Calculated properties

Task: estimate the SevenNet-0 (machine-learned potential) result for a neutral Fe vacancy in FeNi4 [I4/m] (30-atom cell, Fe-rich).
Answer: defect formation energy 1.40 eV

Q: What does DFT-LDA give for neutral V$_{Ge}$ (next to 3 Si and 1 Sn) in Ge$_3$Si$_5$Sn$_4$ [Cm, No. 8] (36-site supercell)?
A: The largest spin moment on one atom is 0.000 μB.

Task: estimate the r2SCAN meta-GGA result for hcp Cu.
Answer: density of states within about 0.2 eV of the Fermi level 0.309 states/eV per atom and mean Fermi velocity 10.08 10⁵ m/s

Q: What does optB88-vdW give for Al$_2$BiNi$_4$Sb [Pm, No. 6]?
A: The volume is 15.8 Å³/atom.

Task: estimate the GGA-PBE result for 2H-AlAuO$_2$.
Answer: volume 11.5 Å³/atom

Task: estimate the rev-vdW-DF2 result for α-B$_2$Mo(11$\bar{2}$0) surface (film thickness 4.5 Å).
Answer: density of states within about 0.2 eV of the Fermi level 0.589 states/eV per atom

Task: estimate the GGA-PBE result for H-phase AlCTi$_2$.
Answer: density of states within about 0.4 eV of the Fermi level 0.386 states/eV per atom

Task: estimate the DFT-LDA result for a neutral Sb-on-S antisite in NiSbS [P213] (24-atom cell, from the pure elements) (remark: doubtful: it includes the strain energy of another functional's geometry).
Answer: defect formation energy 1.03 eV

Q: What does DFT-LDA give for Mo$_{Ti}$ in Si$_4$TaTi [F222, No. 22] (1/6 substitution)?
A: The density of states within about 0.4 eV of the Fermi level is 0.317 states/eV per atom.

Q: What does GGA-PBEsol give for hcp Ru(0001) surface [P6$_3$/mmc, No. 194] (film thickness 12.9 Å)?
A: The work function is 5.16 eV.
Experimentally, the (0001) surface of Ru (P63/mmc) has a work function of 5.52 eV (single crystal, (0001) face, photoemission).

Q: What does GGA-PBEsol give for BrIRb$_2$(110) surface [P4/mmm, No. 123] (film thickness 17.7 Å)?
A: The theoretical band gap is 3.99 eV.

Q: What does GGA-PBE give for CN$_3$Ti$_4$(110) surface [P4/mmm, No. 123] (film thickness 8.5 Å)?
A: The density of states within about 0.2 eV of the Fermi level is 0.381 states/eV per atom.

Q: What does PET-OMat-S (machine-learned potential) give for Bi$_{Si}$ in willemite-II N$_4$Si$_3$ (1/12 substitution)?
A: The substitution energy is 6.75 eV.

Task: estimate the PW91 result for the (110) surface of CrSi2 [I4/mmm] (6.5 Å film) (remark: doubtful: it includes the strain energy of another functional's geometry).
Answer: surface energy 2.07 J/m2

Task: estimate the GGA-PBEsol result for Ga$_4$In$_2$P$_3$Sb$_3$ [Pmm2, No. 25].
Answer: density of states within about 0.4 eV of the Fermi level 0.053 states/eV per atom

Q: What does GGA-PBE give for MoP(11$\bar{2}$0) surface [P$\bar{6}$m2, No. 187] (film thickness 4.8 Å)?
A: The work function is 4.68 eV.